bare C54-TiSi2(001), HfCl4 adsorbed on a full inhibitor layer of pyridine (bound by pyridine → C5H4N* + H*; 3.8 per nm²), 1.57 nm² cell, gas at 10 Pa by transition-state theory on optB88-vdW//r2SCAN+rVV10 (remark: not checked against measurements; the slab has a lower form; with estimated vibrations) => log10 of the equilibrium fractional coverage by the intact molecule, ignoring reactions (250 °C) -7.5
clean AlN(101̄0) surface, F atom (bonded to Si, and to Al of the surface; one of 2 alike) of intact adsorbed SiF4, surface coverage 1.08 nm⁻² by r2SCAN ΔSCF on r2SCAN+rVV10 geometries (remark: not checked against measurements; at best metastable, as a reacted form is lower; less sure, as electrons probably drifted into a level that the hole pulls down) => core-level F 1s binding-energy shift (relative to F bonded to Si in gaseous SiF4) 0.00 eV, final-state (screening) part of the F 1s shift (relative to F bonded to Si in gaseous SiF4) -2.04 eV
bare, unpassivated (1̄11) surface of the monoclinic polymorph of HfO₂, surface O atom (bonded to 2 Hf, and to C of the adsorbate; level with the adsorbate-free surface's top heavy atom) beside intact adsorbed hexafluoroacetylacetone (enol), surface coverage 0.76 nm⁻² by r2SCAN ΔSCF on r2SCAN+rVV10 geometries (remark: its lab check passed, but had no case like this; at best metastable, as a reacted form is lower) => core-level O 1s binding energy (from the vacuum level of the adsorbate-free surface, calibrated to one measured line) 537.13 eV, core-level O 1s binding-energy shift (relative to the substrate's own line) 1.64 eV, initial-state part of the O 1s shift (relative to the substrate's own line) 0.80 eV, final-state (screening) part of the O 1s shift (relative to the substrate's own line) 0.84 eV
HfBr₄ on an a-SiO₂ slab with a surface density of 4.1 F per nm², not dissociated, surface concentration 0.69E14 cm-2 by r2SCAN+rVV10 (remark: one small patch, and a learned potential made the glass; the surface is metastable, as it has a lower form) => deformation energy of the surface 0.03 eV, deformation energy of the adsorbate 0.05 eV, interaction energy of the deformed adsorbate and surface -0.66 eV, nonlocal dispersion term of the adsorption energy -0.47 eV, zero-point energy change on adsorption 0.01 eV, highest harmonic wavenumber of the adsorbate 278 cm-1